Formula, Symmetry, System, Method, Remark, Result
clean Ir(111), -, "N atom (bonded to 2 H and N, and to Ir of the surface; one of 2 alike) of intact adsorbed N2H4, adsorption density 0.98 nm⁻²", RPBE ΔSCF on r2SCAN+rVV10 geometries, -, N 1s XPS peak position on a Fermi-referenced binding-energy scale calibrated with one measured line 401.24 eV
Ge(100)-(2×1)-H phase with all dimers doubly occupied as H–Ge–Ge–H, -, "band of the antisymmetric C-H stretch of CH3 bonded to N (the lower in wavenumber of 2 such; 9 modes per cell) at the reacting site after the step Ge-H* + Hf(NMe2)4 → Ge-Hf(NMe2)3* + HNMe2, 1.3 nm² supercell", rev-vdW-DF2, the product may have lower forms, average length of the stretching bonds 1.109 Å
bixbyite diindium trioxide, -, "O vacancy, spin state with total moment 0 μB for defect charge +2 and 1 μB for defect charge +1", HSE06, -, "configuration-coordinate difference ΔQ between the q = +2 and q = +1 equilibrium geometries 2.04 amu^½ Å; largest atom displacement on changing charge state, +2/+1 0.10 Å"
O vacancy with added S near the amorphous Al₂O₃/amorphous InGaZnO₄ interface, -, "in the amorphous InGaZnO₄, 0.7 Å away from interface 2", HSE06, one site in one model, "net spin moment, q = +3 1 μ_B; shortest bond length of the S atom, to O, charge state +3 1.596 Å; intrinsic atomic orbital (IAO) partial charge of S in charge state +3 0.47 e; maximum Hirshfeld spin moment on a single atom (S), charge state +3 0.58 μ_B"
surface reaction Al(N(CH₃)₂)(Cp)(ads) → Al(Cp)(ads) + N(CH₃)₂(ads) on IrAl(110) with Al/Ir termination, -, -, harmonic transition-state theory on RPBE//rev-vdW-DF2, "the barrier may be far too high, as the path may not begin at the reactant's lowest pose", "log10 of the rate constant of the forward reaction in s⁻¹ at 200 °C 3.0; log10 of the rate constant of the forward reaction in s⁻¹ at 300 °C 4.9; log10 of the rate constant of the forward reaction in s⁻¹ at 400 °C 6.2; common logarithm of the rate constant of the back reaction in s⁻¹ per site, at 300 °C and unit coverages 5.8"
the gas-phase dissociative electron attachment e⁻ + TiI → Ti⁻ + I, -, -, PBE0-D3(BJ)//ωB97X-D3(BJ), "not checked against measurements; includes a large, rough spin-orbit shift", 0 K thermochemical threshold energy 2.95 eV
a-Si₂N₂O with mixed termination (1.7 NH₂ + 3.4 OH + 3.4 NH per nm²), -, "reaction Ge2H6 → Ge2H5* + H* (with the H going to the surface's N or O, opening one of the surface's Si-N bonds), 1.18 nm² surface unit cell", ωB97M-V//r2SCAN+rVV10, not checked against measurements; its edge-sharing tetrahedra may be unusually reactive; one patch of a glass that a learned potential made; the slab has a lower form, energy of the adsorbed products relative to the separated reactants -0.04 eV
single gas-phase pair of neutral Ga and Cd atoms, -, "lowest state identified, spin-unrestricted SCF", scalar-relativistic r2SCAN, -, N↑ − N↓ at 2.2 Å separation 1; N↑ − N↓ at 2.4 Å separation 1; N↑ − N↓ at 2.6 Å separation 1
cobalt monoaluminide (CoAl), "Pm-3m, no. 221", "C bound to the Al vacancy, C adjacent to 4 Co and 1 Al", r2SCAN, "not checked against measurements; run without spin, though r2SCAN would give the crystal moments", interstitial C–vacancy binding energy without zero-point correction (positive = attractive) 2.31 eV; interstitial C–vacancy binding energy including zero-point energy (positive = attractive) 2.34 eV
a-SiO₂ with 4.1 F atoms/nm², -, "etch step (*O)2SiF2 + HF(g) + HF(g) → (*O)SiF3 + *OH + HF(g) (HF breaking the Si-O back bond, with a second HF as the proton's relay), at the Si atom initially bonded to two F (1.56, 1.58 Å) and two O (1.60, 1.61 Å), 1.61 Å bond cleaved, 1.45 nm² surface cell", HSE06-D3(BJ)//r2SCAN+rVV10 with a ωB97M-V cluster correction, "r2SCAN+rVV10 missed its lab check on barriers; a lower adsorbed state, with the proton already passed, may exist; one patch of a glass that a learned potential made; one site of one small amorphous model; the surface is metastable, as it has a lower form", "activation energy from the adsorbed state 0.80 eV; overall activation energy (maximum energy rise from any state to any later state, desorption included) 0.80 eV"
reaction Co(CO)3(NO)(g) + 2 SiH3N(CH3)2(g) → CoSi2(s) + 2 CH3NCH2(g) + 3 CO(g) + 4 H2(g) + NO(g), -, -, ωB97M(2) with measured sublimation enthalpies and rev-vdW-DF2's formation energy of the solid, the same calculation in ωB97M-V missed its lab check, "change in enthalpy on reaction, ΔH, at 298 K 5.33 eV"
free-electron attachment to gas-phase B(NH₂) producing the atomic boron anion and neutral NH₂, -, -, r2SCAN-D4//ωB97X-D3(BJ), not checked against measurements, 0 K thermochemical threshold energy 4.85 eV
"rhombohedral HfO₂ (111) slab model (space group R3, No. 146, 5 cation layers, no substrate)", -, "indexed on a 5.1 × 5.1 × 5.1 Å cell, at -1.5% biaxial strain, bare, faces named by its polarization as cut", r2SCAN on r2SCAN+rVV10 geometries, "not checked against measurements; the film left that phase as it relaxed, and what it became depends on the search", "surface excess energy per unit area, averaged over both sides and referenced to the equally strained crystal 0.932 J/m²; ΔE vs. unstrained bulk m-phase (P21/c) 477.4 meV per cation; vacuum-level shift on going from the negatively to the positively polarised face 0.00 eV"
tungstia (WO₃), "P2₁/c, no. 14", Mg interstitial, HSE06, a lower state may be missing; a less sure level; the host's gap is unsure; this method missed its lab check, charge-state transition level (2+/+) referenced to the VBM 2.99 eV; charge-state transition level (2+/+) under the CBM 0.12 eV
an isolated pair of neutral Rb and Pb atoms, -, "lowest electronic state found, relative to the separate atoms", scalar-relativistic PBE0, not checked against measurements, interatomic potential at 0.35 Å 10316.7 eV; interatomic potential at 0.4 Å 7125.4 eV; interatomic potential at 0.45 Å 5012.3 eV; interatomic potential at 0.5 Å 3577.2 eV; interatomic potential at 0.6 Å 1957.3 eV; interatomic potential at 0.7 Å 1154.6 eV
SiO₂ on Si₀.₅Ge₀.₅(001) pseudomorphic to Si, -, Si atom (bonded to 4 O at 1.60 to 1.65 Å; 4.8 Å from the defect's centre; 3.0 Å into the amorphous SiO2 from the interface) at interstitial H (charge +1; 4.8 Å into the amorphous SiO2 from the interface) in a stack, HSE06, one small model of the interface; the alloy is an ordered stand-in, net charge on Si from ground-state IAO population analysis 1.84 e
bare W(110), -, "reaction HfCl4 → HfCl3* + Cl* at a full inhibitor layer of 3-hexyne (bound by hexyne → C6H9* + ½ H2; 3.4 per nm²), 1.48 nm² cell, gas at 10 Pa", transition-state theory on optB88-vdW//r2SCAN+rVV10, not checked against measurements; the top may be a constrained point on the way into the layer; with estimated vibrations, "Arrhenius parameter Ea for the rate constant from the adsorbed state at 250 °C 1.67 eV; log10 of the rate constant from the adsorbed state in s⁻¹ at 250 °C -4.9; decadic logarithm of the reverse reaction rate constant, k in s⁻¹, at 250 °C 9.8; log10(r_fwd / s⁻¹) per site at 250 °C, reverse reaction neglected -12.7"
alpha-aluminum(III) oxide, "R-3c, no. 167", Mg replacing Al, DD-RSH-CAM, a lower state may be missing; a further charge may be stable; this method missed its lab check, highest stable defect charge state 3 e; q_min (lowest stable charge state) -1 e
interstitially dissolved fluorine at the asymmetric 70° boundary between (10 -6 -4 1) and (8 -6 -2 -9) facing planes in hcp ruthenium, -, "ML-potential energy ranking 72 of 79 (1 = lowest energy), solute loading 0.99 atoms per nm²", r2SCAN, it moved off that site as it relaxed, nearest-neighbor F-Ru distance (shortest) 2.16 Å; Bader charge of the F solute -0.72 e; atomic volume of the F solute (Voronoi) 11.6 Å^3
the gas-phase dissociative ionization e⁻ + AlMe3(py) → AlMe2(py)⁺ + CH3 + 2 e⁻, -, py: pyridine, r2SCAN-D4//ωB97X-D3(BJ), not checked against measurements, 0 K thermochemical threshold energy 7.89 eV
the gas-phase reaction AlH2(EtCp) → AlH2(CH3) + cyclo[C(CH2)CHCHCHCH], -, -, RPBE//PBE0-D3(BJ), not checked against measurements, reaction enthalpy at 298 K 109.0 kJ/mol
"the aqueous conversion of [Sr(C4H4O6)(H2O)7] (capped square antiprismatic, singlet, ligand bound by 2 carboxyl O, protonated at alcohol O ×2) to [Sr(C4H4O6)(H2O)5] (dodecahedral, singlet, ligand bound by 2 alcohol OH and 1 carboxyl O, protonated at coordinated alcohol O ×2)", -, "balanced by liquid water; ligand, in any protonation state: L-tartrate", LC-ωPBE-D3(BJ)/SMD//B3LYP-D4 with no outer waters, not checked against measurements, change in standard Gibbs free energy at 25 °C -29.5 kJ/mol
the aqueous cleavage of the Ge-Si bond of Ge(OH)2F-SiH3 (a cluster model of SiGe) by OH⁻, -, "3 further explicit waters, etchant at 1 mol/L, associative path", r2SCAN-D4/SMD//B3LYP-D4, this method missed its lab check, "reactant-complex free energy at 25 °C, referenced to the free reactants -7.6 kJ/mol; G_rel of the Ge–O bond-forming, H-transfer transition state TS1 (25 °C, zero at separated reactants) 6.5 kJ/mol; ΔG(INT) vs. separated reactants (adduct, 25 °C) -29.1 kJ/mol; free-energy change from the separated reactants to the second transition state (Ge–Si bond scission accompanied by hydrogen transfer) at 25 °C 87.1 kJ/mol; Gibbs energy ΔG of the post-reactive complex relative to the reactants at infinite separation (25 °C) -57.2 kJ/mol"
Pd(111) substrate with a pseudomorphic Ag coating, -, -, r2SCAN+rVV10, -, "ε∥ vs. own fcc (111) (+ tensile, − compressive) -4.6 %"